Within harmonic transition-state theory on r2SCAN+rVV10//rev-vdW-DF2, the elementary step CH2NH2* → CHNH2* + H* at the Al/Co-terminated (110) surface of CoAl (remark: the same calculation in rev-vdW-DF2 missed its lab check on barriers; the slab's lower magnetic state isn't used) is found to have a lg(k_fwd/s⁻¹) at 200 °C of 11.6, a lg(k_fwd/s⁻¹) at 300 °C of 11.9, a lg(k_fwd/s⁻¹) at 400 °C of 12.2 and a base-10 logarithm of the per-site reverse rate constant in s⁻¹ at 300 °C and unit coverages of 6.9.
The reaction N-H* + PCl3 → N-PCl2* + HCl on a-Si3N4 slab terminated by NH2 (4.3 nm⁻²) and NH (4.3 nm⁻²) (1.16 nm² cell, gas at 10 Pa) was studied in transition-state theory on HSE06-D3(BJ)//r2SCAN+rVV10 (remark: r2SCAN+rVV10 missed its lab check on sticking probabilities; its edge-sharing tetrahedra may be unusually reactive; one patch of a glass that a learned potential made; the slab has a lower form), where its base-10 logarithm of the reactive sticking coefficient, 250 °C equals -0.2.
In [I4/mmm] (body-centred tetragonal structure, in tension along [001], other stresses relaxed) was studied in RPBE (remark: in r2SCAN the structure is unstable, or nearly so, even before it's strained), where its true stress in tension at 30% strain equals 3.09 GPa, its true stress in tension at 32.5% strain equals 3.26 GPa, its true stress in tension at 35% strain equals 3.38 GPa, its true stress in tension at 37.5% strain equals 3.47 GPa, its true stress in tension at 40% strain equals 3.53 GPa and its true stress in tension at 42.5% strain equals 3.56 GPa.
Ru6 cluster on Rh(111) (lowest form found, unreacted with the surface) was studied in r2SCAN+rVV10 (remark: this method missed its lab check; the slab's magnetism may be an artefact), where its Eb/n relative to isolated adatoms (positive = attractive) equals 0.84 eV, its single-atom removal energy, referenced to an isolated adatom on the surface equals 1.34 eV, its excess energy per atom relative to the bulk metal equals 1.24 eV, its cohesive energy per atom of the adsorbed cluster, including its bonding to the surface, vs. free atoms (positive = bound) equals 5.43 eV, its fragmentation energy into adsorbed clusters of 4 and 2 atoms equals 1.71 eV and its fragmentation energy into adsorbed clusters of 3 and 3 atoms equals 1.93 eV.
Within transition-state theory on r2SCAN-D4//PBE0-D3(BJ), the gas-phase reaction B(iPr)3 → BH(iPr)2 + propene (remark: not checked against measurements) is found to have a log10 of the high-pressure-limit rate constant in s⁻¹ at 200 °C of -1.3, a log10 of the high-pressure-limit rate constant in s⁻¹ at 300 °C of 1.3 and a log10 of the high-pressure-limit rate constant in s⁻¹ at 400 °C of 3.0.
NaHg2 [P6/mmm, hexagonal] (r2SCAN structure) was studied in HSE06 + Boltzmann transport with a constant mean free path (remark: not checked against measurements; the lattice has imaginary phonons at 295 K in one or more functionals), where its Δρ⊥/ρ0 (orbital, averaged over three axes, Bλ = 100 T·nm) equals 1.1 %, its Δρ⊥/ρ0 (orbital, averaged over three axes, Bλ = 1000 T·nm) equals 27 %, its ordinary (orbital) longitudinal magnetoresistance averaged over three axes at a field–mean-free-path product of 100 T nm equals 0.35 % and its ordinary (orbital) longitudinal magnetoresistance averaged over three axes at a field–mean-free-path product of 1000 T nm equals 8.0 %.
Within rev-vdW-DF2, the band of the Mo-F stretch of F bonded to Mo (one mode per cell) at the reacting site after the step O-MoF5* + H2O → O-MoF4(OH)* + HF (earlier: MoF6 binds at O-H and loses F as HF) on hydroxylated α-Al2O3(0001) surface with 15.3 bridging OH groups per nm² (1.4 nm² cell) (remark: not checked against measurements; the product may have lower forms) is found to have an IR intensity per cell with the field normal to the surface of 13 km/mol.
Within B2GP-PLYP-D3(BJ)//ωB97X-D3(BJ), the gas-phase dissociative ionization e⁻ + Sn(NHMe)4 → Sn(NHMe)3 + NHMe⁺ (rearranged) + 2 e⁻ (remark: not checked against measurements) is found to have a thermochemical threshold at 0 K of 8.66 eV.
The point defect Mo(i) in gallium(III) arsenide (neutral) was studied in hybrid DFT (HSE06) (remark: from a small supercell, whose images affect the defect strongly), where its Mo-Ga bond length (4 nearest Ga atoms) equals 2.56 Å, its harmonic molybdenum–gallium stretch constant for the 4 closest gallium atoms equals 4.9 eV/Å², its Mo-As bond length (6 nearest As atoms) equals 2.85 Å and its harmonic molybdenum–arsenic stretch constant for the 6 closest arsenic atoms equals 2.8 eV/Å².
Within ωB97M-V//ωB97X-D3(BJ), the gas-phase dissociative ionization e⁻ + NiF(dmamp) → NiF + dmamp⁺ (rearranged) + 2 e⁻ (dmamp: 1-dimethylamino-2-methyl-2-propoxo) (remark: not checked against measurements) is found to have a thermochemical threshold at 0 K of 9.19 eV.
Within harmonic transition-state theory on RPBE//rev-vdW-DF2, the elementary step SiCH3* + H* → CH4* + Si* on NbSi2(10-12) with Si termination is found to have a log10 of the forward reaction rate per site in s⁻¹ at unit coverages and 200 °C of -10.1, a log10 of the forward reaction rate per site in s⁻¹ at unit coverages and 300 °C of -6.0, a log10 of the forward reaction rate per site in s⁻¹ at unit coverages and 400 °C of -3.1 and a base-10 logarithm of the per-site reverse rate constant in s⁻¹ at 300 °C and unit coverages of -4.6.
Within r2SCAN + SOC + a Boltzmann size-effect model, Fe2P-type palladium silicide (averaged over orientations, single crystal with fully diffuse surfaces) (remark: not checked against measurements; its bulk resistivity comes from a calculation that missed its lab check; the phonons aren't converged) is found to have an electrical resistivity at T = 295 K for a square cross-section interconnect line with 5 nm width of 61.8 μΩ cm, an electrical resistivity at T = 295 K for a square cross-section interconnect line with 10 nm width of 42.0 μΩ cm, an electrical resistivity at T = 295 K for a square cross-section interconnect line with 20 nm width of 32.2 μΩ cm and an electrical resistivity at T = 295 K for a square cross-section interconnect line with 50 nm width of 26.5 μΩ cm.
Si-O cleavage by aqueous HO2⁻ (O-O bond preserved) in a Si(OSiH3)3-OH cluster representing SiO2 (3 further explicit waters, etchant at 1 mol/L, associative path) was studied in PBE0-D3(BJ)/SMD//B3LYP-D4 (remark: this method missed its lab check; the change with temperature is unreliable), where its per-bond log10 TST rate (rate in s⁻¹) for 1 M etchant at T = 80 °C equals 0.9.
Within r2SCAN+rVV10, wurtzite AlN alloyed with Zn and Si at 8.33% and 8.33% of the cation sites, respectively ((0001) film at -2% biaxial strain, one quasi-random Al40Zn4Si4N48 cell) is found to have a cell volume per cation of 20.16 Å3, an axial ratio of 1.659, a u_avg (wurtzite internal parameter) of 0.3752 and a mean of the two in-plane normal stresses (positive in tension) of -10.3 GPa.
B bound to the Ta vacancy in tantalum monocarbide [Fm-3m, cubic] was studied in RPBE on rescaled r2SCAN geometries (remark: not checked against measurements), where its base-10 logarithm of the number of vacancies per host atom needed to bind half of the boron atoms at 100 °C equals -42.2, its base-10 logarithm of the number of vacancies per host atom needed to bind half of the boron atoms at 400 °C equals -23.6 and its base-10 logarithm of the number of vacancies per host atom needed to bind half of the boron atoms at 800 °C equals -15.0.
Within DFT (r2SCAN), SiGe (F-43m) with In on 3.12% of the Si sites (7.3×10²⁰ cm⁻³) (ordered alloy, periodic array of neutral dopants, at the undoped r2SCAN lattice) (remark: not checked against measurements) is found to have a mean Δa/a0 (free cell) of 0.295 %, a solute lattice expansion coefficient (linear strain per solute number density) of 4.03 Å3 and a theoretical strain-induced band-gap shift (dopant lattice strain only) of 0.014 eV.
an MFM capacitor at V = 0 (film: Pca21 Hf0.5Zr0.5O2 (111), both electrodes: Ru (0001)) (6 cation planes thick, ordered alloy, hcp Ru strained to fit the film, abrupt single-domain model, polarization counted from cubic fluorite, polarized from bottom to top, with one O vacancy just above cation plane 5 from the bottom (by its place in the cubic fluorite), on a site that is fourfold in the bulk, one per 45 Å², neutral cell, planes counted from the interface that the polarization points away from) was studied in r2SCAN+rVV10 (remark: not checked against measurements), where its Fermi-level-referenced band shift from the defect at cation plane 1 equals -0.09 eV, its Fermi-level-referenced band shift from the defect at cation plane 2 equals -0.26 eV, its Fermi-level-referenced band shift from the defect at cation plane 3 equals -0.46 eV, its Fermi-level-referenced band shift from the defect at cation plane 4 equals -0.70 eV, its Fermi-level-referenced band shift from the defect at cation plane 5 equals -0.50 eV and its Fermi-level-referenced band shift from the defect at cation plane 6 equals -0.13 eV.
InGaZnO4 (R3m) with Ge on 6.25% of the Ga sites (7.7×10²⁰ cm⁻³) (crystal with Ga and Zn in separate layers, periodic array of neutral dopants, at the undoped r2SCAN lattice, no spin-orbit coupling) was studied in DFT (r2SCAN) (remark: not checked against measurements), where its Fermi energy measured from the bottom of the conduction band for rigid filling of the undoped host bands with as many electrons equals 1.000 eV and its Fermi-level DOS of the undoped crystal in the rigid-band approximation (RBA) at the same electron density n equals 1.5e+21 per eV per cm³.
Within harmonic transition-state theory on RPBE//rev-vdW-DF2, the decomposition of surface-bound Al(CH3)2I to surface-bound Al(CH3)I and CH3 on aluminum-terminated Al3Ta(110) (remark: no saddle was found on the path) is found to have a lg(k_fwd/s⁻¹) at 200 °C of 13.0, a lg(k_fwd/s⁻¹) at 300 °C of 13.1, a lg(k_fwd/s⁻¹) at 400 °C of 13.1, a base-10 logarithm of the per-site reverse rate constant in s⁻¹ at 300 °C and unit coverages of 12.3 and a log10 of the reaction probability per gas-surface collision at 300 °C of -0.2.
A Ga atom (bonded to 4 O; 3.90 Å from the defect) at an O vacancy holding one H (charge -1; as H on metal; the missing O was bonded to 3 Ga; nearest metals Ga at 1.6 Å, Ga at 1.6 Å, Ga at 2.1 Å, Ga at 3.3 Å and Ga at 3.4 Å) in a-Ga2O3 was studied in LAK on r2SCAN geometries (remark: such values missed their lab check; a learned potential made the glass; metals trap two of the electrons, and in HSE06 such forms are almost never as stable as charge +1), where its ⁷¹Ga quadrupolar coupling constant C_Q equals 33.9 MHz.
N occupying the oxygen site in amorphous 10:1:1 In-Ga-Zn oxide (at an O site originally bonded to In at 2.09 Å, In at 2.15 Å, In at 2.26 Å, In at 2.42 Å) was studied in HSE06 (relaxed in HSE06) (remark: a learned potential made the glass; not checked against measurements, and a related check on crystals missed; one site in one model), where its O vacancy filling energy relative to ½N2 (q = 0 empty, q = -1 filled, EF at the CBM, negative if exothermic) equals 0.92 eV and its O vacancy filling energy relative to ½N2 (q = +2 empty, q = -1 filled, EF at the CBM, negative if exothermic) equals 1.04 eV.
Within ωB97M-V//ωB97X-D3(BJ), gaseous Ru(PhEt)⁺ (cation of: (ethylbenzene)ruthenium) is found to have a spin multiplicity of the ground state of 2.
Within PBEsol on r2SCAN geometries, the recoil ejection of Cl from the surface of p(2×2)-reconstructed Si(100) slab (initially adsorbate-free, tilted dimers) with Cl added at a surface density of 6.8 nm⁻² (kick along the outward normal to the Cl atom, which has 1 Cl-Si bond to the surface and is outermost, 1.18 nm² cell at 0 K) (remark: the same calculation in r2SCAN missed its lab check on differences between elements' cohesive energies) is found to have an unrelaxed removal energy of neutral Cl (all atoms fixed) of 4.33 eV.
Mn on Hf's site in monoclinic HfO2 [P21/c] (charge 0, spin 3/2, about C1 symmetry, nucleus: O with 1 Mn at 1.84 Å and 2 Hf at 2.09 to 2.15 Å, 1.84 Å from the atom with the most spin) was studied in r2SCAN on HSE06 geometries, where its ¹⁷O nuclear quadrupole coupling e²Qq/h equals -4.62 MHz and its N↑ − N↓ in the atom's Voronoi cell equals 0.043 electrons.
Within PBE0-D4//rev-vdW-DF2, solid W(C5H4tBu)2H2 (molecular crystal, space group P-1, 2 formula units per primitive cell, hypothetical packing copied from the Mo analogue) (remark: the same calculation in rev-vdW-DF2 missed its lab check on differences between like compounds) is found to have an electronic energy change on sublimation (no vibrational terms) of 105.7 kJ mol⁻¹, a heat of sublimation at 298 K (approximated as static energy − 2RT) of 100.7 kJ mol⁻¹ and a D4 term of the sublimation energy excluding zero-point and thermal effects of 119.7 kJ mol⁻¹.
An In atom (bonded to 5 O; to 6 O without the defect; 2.34 Å from the defect) at an O vacancy (charge 0; the missing O was bonded to 3 In and 1 Zn; nearest metals In at 1.5 Å, Zn at 1.8 Å, In at 2.3 Å, In at 2.9 Å and Zn at 3.3 Å) in amorphous In-Ga-Zn oxide (In:Ga:Zn = 5:1:6) was studied in LAK on r2SCAN geometries (remark: such values missed their lab check, which had only other elements; a learned potential made the glass), where its ¹¹⁵In quadrupolar coupling constant C_Q equals 253 MHz.
Within DFT (r2SCAN), an In atom (bonded to 5 O at 2.04 to 2.20 Å) in amorphous In-Ga-Zn oxide (In:Ga:Zn = 4:2:3) (defect-free, quenched sample 1) (remark: such values missed their lab check, which had only other elements; a learned potential made the glass) is found to have a ¹¹⁵In quadrupolar coupling constant C_Q of -130 MHz and a η (EFG) of 0.61.
An O atom (bonded to 1 In, 1 Ga and 1 Zn; 3.30 Å from the defect) at interstitial H (charge -1; as a hydroxyl; nearest metals Ga at 2.4 Å, Zn at 2.6 Å, In at 2.6 Å, Ga at 3.0 Å and Ga at 3.1 Å) in low-density amorphous structure of InGaZnO4 at 4.75 grams per cubic centimetre was studied in DFT (r2SCAN) (remark: such values missed their lab check; a learned potential made the glass; metals trap two of the electrons, and in HSE06 such forms are almost never as stable as charge +1; includes a lasting rearrangement of the glass), where its ¹⁷O quadrupolar coupling constant C_Q equals 3.51 MHz and its η (EFG) equals 0.73.
gaseous ZrClBr⁻ (doublet, anion of: bromochlorozirconium) was studied in PBE0-D3(BJ)//ωB97X-D3(BJ) (remark: a ground state's spin is unsure), where its E_elec(S = 3/2) − E_elec(S = 1/2) equals -0.02 eV.
Within r2SCAN+rVV10, dicobalt hexacarbonyl tert-butylacetylene adsorbed on bare bixbyite Y2O3(111) (coverage 0.52 per nm², intact) is found to have a shortest Co-Y bond length between adsorbate and surface of 3.20 Å, a shortest C-Y bond length between adsorbate and surface of 2.81 Å, a shortest O-Y bond length between adsorbate and surface of 2.42 Å, a shortest C-O bond length between adsorbate and surface of 1.33 Å, a largest change in cobalt-carbon bond length on adsorption of 0.177 Å and a largest change in carbon-oxygen bond length on adsorption of 0.099 Å.
Within DFT (LDA), polar orthorhombic ZrO2 (space group 29) with cation-site Ba at 6.25% and compensating O vacancies on 3.12% of the O sublattice ((111) film at -2% biaxial strain, one quasi-random Zr30Ba2O62 cell, single domain, axis 1 the long one and 3 along the polarization as counted from fluorite) (remark: not checked against measurements) is found to have a piezoelectric stress constant e33 of -3.01 C m⁻², a piezoelectric stress constant e31 of -1.21 C m⁻², a piezoelectric stress constant e32 of -2.67 C m⁻², a piezoelectric stress constant e15 of -0.24 C m⁻² and a piezoelectric stress constant e24 of 0.56 C m⁻².
the gas-phase dissociation BCl3(thf)⁺ → BCl3 + THF⁺ (thf: tetrahydrofuran) was studied in ωB97M-V//ωB97X-D3(BJ) (remark: not checked against measurements), where its 0 K dissociation energy equals 0.38 eV.